Calculated properties

H$_{3}$O⁺-assisted hydrolysis of Si(OH)F$_{2}$–OSiH$_{3}$ (a cluster mimicking SiO$_{2}$) at the Si–O bond in water, 2 additional explicit water molecules, 1 M etchant, associative mechanism | ωB97M-V/C-PCM//B3LYP-D4 (remark: this method missed its lab check; probably too high, as the hydronium must stay beside the bond) | ΔG(INT3, adduct) vs. separated reactants at 25 °C: 78.4 kJ/mol | ΔG$_{TS4}$ relative to the sum of the isolated reactants (Si-O scission, T = 25 °C): 80.9 kJ/mol | relative Gibbs energy of the post-reaction complex (25 °C, separated reactants as zero): 50.5 kJ/mol
HfO$_{2}$:La (Pca2₁, 6.25% cation-site substitution, 1.56% of O sites vacant for charge balance), uniform switching with polar-spacer interchange, (111) film, ε$_{biax}$ = -1%, one quasirandom Hf$_{30}$La$_{2}$O$_{63}$ cell | r2SCAN+rVV10 | average displacement of the anions with respect to the cations: 0.551 Å | average effective charge carried by an anion during switching: -1.94 e
an N vacancy near the interface of Si3N4 on the polar faces of GaN, 1.8 Å into the amorphous Si3N4 from interface 2, the N face, (000-1), of GaN against Si3N4, at a site bonded to 3 Si | TASK (remark: one site in one model; a metastable level in HSE06; the same calculation in HSE06 missed its lab check) | Fermi level position above the GaN VBM where the stable charge state changes between +1 and 0: 2.83 eV | Fermi level position above the GaN VBM where the stable charge state changes between 0 and -1: 1.40 eV
NiSi2 (space group Fm-3m), dissolved Os, rich limits set by the pure elements or spontaneous vacancies, ignoring other compounds | RPBE on r2SCAN geometries (remark: not checked against measurements) | equilibrium E$_{a}$ for interstitial diffusion from the ground-state site, Ni-rich: 4.63 eV | equilibrium E$_{a}$ for interstitial diffusion from the ground-state site, Si-rich: 5.57 eV
the reaction H2* + I* → HI* + H* on Al/Cu-terminated η2-CuAl(001) (axes b < c < a) | harmonic transition-state theory on RPBE//rev-vdW-DF2 | base-10 logarithm of the per-site forward rate constant in s⁻¹ at 200 °C and unit coverages: -4.5 | base-10 logarithm of the per-site forward rate constant in s⁻¹ at 300 °C and unit coverages: -1.9 | base-10 logarithm of the per-site forward rate constant in s⁻¹ at 400 °C and unit coverages: 0.0 | log₁₀(k_−1/s⁻¹), reverse step, per site with θ = 1 for each reacting adsorbate, T = 300 °C: 12.4
iPrOH adsorbed on bare Si0.5Ge0.5(100), with buckled dimers (p(2×2)), undissociated, 0.82 molecules/nm² | r2SCAN+rVV10 (remark: this method missed its lab check; one random arrangement of the alloy) | adsorbate binding energy E$_{b}$ (more negative = stronger binding): -1.37 eV
wurtzite GaN (space group P63mc), Fe on Ga's site next to Li on Ga's site, charge -2, spin 5/2, about Cs symmetry, nucleus: Ga with 4 N at 1.93 to 1.96 Å, 3.18 Å from the atom with the most spin, mean of 2 alike | hybrid DFT (HSE06) (remark: the isotropic part lacks core polarization) | ⁶⁹Ga A-tensor eigenvalue of least magnitude: 5.28 MHz | intermediate-magnitude principal value of the ⁶⁹Ga hyperfine tensor: 6.12 MHz | ⁶⁹Ga principal hyperfine coupling constant (largest in magnitude): 8.08 MHz
(100) surface of MgO, initially bare, where 5.7 O per nm² are each replaced by 2 Cl, recoil ejection of MgCl from the surface, kick along the outward normal to the entire MgCl group with the ligands it shares with neighbours, 5 Mg–Cl and 1 Cl–Mg surface bonds, Mg 1.42 Å beneath the top atom, cell area 1.41 nm², 0 K | r2SCAN molecular dynamics (remark: not checked against measurements; the threshold for a recoil of one of its atoms alone could be quite different) | ejection threshold energy, Mg leaving as MgCl$_{2}$: 7.74 eV
surface step CH$_{2}$C(O)CHC(CH$_{2}$)O* + O* → CH$_{2}$C(O)CHC(CH)O* + OH* on the (111) face of platinum | optB88-vdW//rev-vdW-DF2 (remark: the same calculation in rev-vdW-DF2 missed its lab check) | barrier height from the separately adsorbed reactants: 1.67 eV
amorphous Ta$_{2}$O$_{5}$ surface at a coverage of 4.7 OH per nm², N atom (in C4H12N2Ti; bonded to 2 C and Ti; one of 2 alike) of the adsorbed product of the step O-H* + O-Ti(NMe2)3* → (O)2Ti(NMe2)2* + HNMe2 (earlier: Ti(NMe2)4 binds at O-H and loses NMe2 as HNMe2), adsorbate coverage of 0.79 per nm² | r2SCAN on r2SCAN+rVV10 geometries (remark: one small patch, and a learned potential made the glass; the surface is metastable, as it has a lower form; the product may have lower forms) | ground-state q$_{Bader}$(N): -1.24 e | Q$_{Bader}$ of N (final state, incl. core-hole charge): -1.19 e | number of electrons gained by the adsorbate on core-hole formation from Bader analysis, which overestimates the charge transfer: 0.23 | range (max − min) of N 1s shifts over like atoms in the initial-state approximation: 0.16 eV
gaseous Rh(dmae), name: (2-dimethylaminoethoxo)rhodium | binary-encounter-Bethe (BEB) theory on Hartree-Fock orbitals with an ωB97M-V threshold (remark: not checked against measurements; a ground state's spin is unsure; spin-contaminated) | electron-impact TICS at 8 eV: 0.482 Å² | electron-impact TICS at 10 eV: 1.24 Å² | electron-impact TICS at 12 eV: 2.38 Å² | electron-impact TICS at 15 eV: 4.43 Å² | electron-impact TICS at 20 eV: 8.61 Å²
anatase TiO2 with 1 In for Ti and 1 P for Ti in 16 formula units, lowest arrangement found, stress-free, space group Pm, the ideal anatase cell's axes a ≤ b, single domain at 0 K and fixed strain | DFT (PBEsol) (remark: the same calculation in r2SCAN+rVV10 missed its lab check; the cell is polar, so this may be a frozen ferroelectric's response) | differential permittivity along a averaged over fields from −1 to +1 MV/cm: 65.5 | field-induced polarization along a at 1 MV/cm: 5.71 μC/cm² | a-axis stored energy density U at 1 MV/cm: 2.54 J/cm³